DFT results

When the (110) face of CsCl-type ScMg is calculated with r2SCAN meta-GGA, the surface energy σ is 1.1 J m-2.
We ran r2SCAN meta-GGA on the (112) face of B2 C1 Co2 Y1 [I4/mmm, No. 139] and found that its surface energy σ is 1.8 J m-2.
When the (100) face of Co4 Mn3 Sn1 [I4/mmm, No. 139] is calculated with r2SCAN meta-GGA, the surface energy σ is 2.0 J m-2.
We ran r2SCAN meta-GGA on the (101) face of Al1 Cu1 O1 Te1 [P4/nmm, No. 129] (remark: perhaps lowered by a distortion) and found that its surface energy σ is 0.3 J m-2.
We ran r2SCAN+rVV10 on the (100) face of beta-selenium dioxide [Pmc2_1, No. 26] and found that its surface energy σ is 0.4 J m-2.
We ran r2SCAN meta-GGA on the (211) surface of Li2MnSiS4 [I-4] and found that its surface energy σ is 0.6 J m-2.
We ran r2SCAN meta-GGA on the (10-3) face of Dy2 Hg3 [P2_1/m, No. 11] and found that its surface energy σ is 1.0 J m-2.
When the (103) face of Ga4 Ni3 Rh1 [P4/mmm, No. 123] (spin-paired calculation) is calculated with r2SCAN meta-GGA, the surface energy σ is 1.4 J m-2.
We ran r2SCAN meta-GGA on the (121) face of Al1 Ca1 O6 Sc1 Si1 [P2_1/c, No. 14] and found that its surface energy σ is 1.3 J m-2.
When the (11-20) face of 14H-silicon carbide [P3m1, No. 156] is calculated with r2SCAN meta-GGA, the surface energy σ is 3.1 J m-2. In experiments on SiC (phase not stated), the mean surface energy is 2.8 J/m² (ceramic).
We ran r2SCAN meta-GGA on the (001) face of dicyanogen (C2N2) [Pbca, No. 61] and found that its surface energy σ is 0.0 J m-2.
We ran r2SCAN+rVV10 on the (110) face of O10 Sn3 Ti2 [Cmm2, No. 35] and found that its surface energy σ is 1.5 J m-2.
When the (0001) face of Dy1 Sb1 Te3 [R3m, No. 160] is calculated with r2SCAN+rVV10 (remark: may be polar), the surface energy σ is 0.2 J m-2.
When the (30-31) face of C1 La3 Sb1 [P6_3/mmc, No. 194] is calculated with r2SCAN meta-GGA, the surface energy σ is 0.8 J m-2.
When the (111) face of Ni1 P1 V1 [Pnma, No. 62] is calculated with r2SCAN meta-GGA, the surface energy σ is 2.0 J m-2.
When the (01-12) face of yttrium monoxide (YO) [R-3m, No. 166] is calculated with r2SCAN meta-GGA, the surface energy σ is 0.9 J m-2.
When the (331) surface of In2Ge2O7 [Fd-3m] is calculated with r2SCAN meta-GGA (remark: may be polar), the surface energy σ is 1.6 J m-2.
We ran r2SCAN+rVV10 on the (010) surface of LaGaSe2 [Pm] and found that its surface energy σ is 0.8 J m-2.
We ran r2SCAN+rVV10 on the (10-1) face of Ba2 Cu2 Te5 Th1 [C2/m, No. 12] and found that its surface energy σ is 0.4 J m-2.
We ran r2SCAN meta-GGA on the (001) surface of Ta4N5 [I4/m] and found that its surface energy σ is 1.5 J m-2.
We ran r2SCAN+rVV10 on the (101) surface of Hf2Sn [Pnma] and found that its surface energy σ is 1.9 J m-2.
When the (21-31) face of Ca4 O6 Pt1 [R-3c, No. 167] is calculated with r2SCAN meta-GGA, the surface energy σ is 1.3 J m-2.
We ran r2SCAN meta-GGA on the (101) face of La3 O7 Sb1 [Cmcm, No. 63] and found that its surface energy σ is 1.0 J m-2.
We ran r2SCAN meta-GGA on the (118) face of Ca2 Hg1 P3 Pt7 [I-4m2, No. 119] and found that its surface energy σ is 1.2 J m-2.
When the (100) face of Al4 As1 P3 [P-43m, No. 215] is calculated with r2SCAN meta-GGA, the surface energy σ is 1.4 J m-2.
We ran r2SCAN meta-GGA on the (11-20) face of Co6 Ga3 Ge1 Mn6 [R-3m, No. 166] and found that its surface energy σ is 1.8 J m-2.
When the (0001) face of Ca1 Ni1 O8 Pd3 [R-3m, No. 166] is calculated with r2SCAN meta-GGA, the surface energy σ is 0.8 J m-2.
We ran r2SCAN+rVV10 on the (01-12) face of Br6 Na3 Nd1 [R-3, No. 148] and found that its surface energy σ is 0.2 J m-2.
When the (010) surface of orthorhombic ZnSiN2 [Pna21] is calculated with r2SCAN+rVV10, the surface energy σ is 2.5 J m-2.
When the (20-1) surface of Mg3Ir2P2 [C2/m] is calculated with r2SCAN meta-GGA, the surface energy σ is 0.6 J m-2.
When the (101) surface of ZnInAlS4 [I-4] is calculated with r2SCAN meta-GGA (remark: may be polar), the surface energy σ is 0.6 J m-2.
We ran r2SCAN meta-GGA on the (02-21) face of Ge3 O8 Si1 [P3_221, No. 154] and found that its surface energy σ is 1.4 J m-2.